Calculated properties

compound & system & functional & remark & result \\
\hline
low-cristobalite SiO$_{2}$ (101) facet terminated by single silanols at 4.9/nm² & C atom (in a molecule with no bond to the surface; bonded to 3 C and Hf; one of 2 alike) of intact adsorbed Hf(MeCp)2Me(OMe), adsorbed at a surface density of 0.61 × 10¹⁴ per cm² & HSE06 ΔSCF on r2SCAN+rVV10 geometries & not checked against measurements & core-level C 1s binding-energy shift (relative to C bonded to 3 C and Hf in gaseous Hf(MeCp)2Me(OMe)) 0.10 eV \\
bare Ru(0001) & C atom (bonded to 3 H and S) of intact adsorbed MeSO3H, coverage 0.99 per nm² & r2SCAN ΔSCF on r2SCAN+rVV10 geometries & not checked against measurements; at best metastable, as a reacted form is lower; the hole is probably overscreened in this small cell; a charge-transfer final state, so the main line may lie higher & core-level C 1s binding-energy shift (relative to C bonded to 3 H and S in gaseous MeSO3H, after adding the adsorbate-free surface's work function) -0.07 eV; final-state (screening) part of the C 1s shift (relative to C bonded to 3 H and S in gaseous MeSO3H, after adding the adsorbate-free surface's work function) -1.76 eV \\
hydroxylated ($\bar{1}$11) surface of monoclinic HfO$_{2}$ with 2.3 terminal and 2.3 bridging OH groups per nm² & C atom (bonded to H, N and C, and to Hf of the surface) of intact adsorbed pyrrole, adsorbed at a surface density of 0.76 × 10¹⁴ per cm² & PBEsol ΔSCF on r2SCAN+rVV10 geometries & not checked against measurements & core-level C 1s binding-energy shift (relative to C bonded to H, N and C in gaseous pyrrole) -0.64 eV \\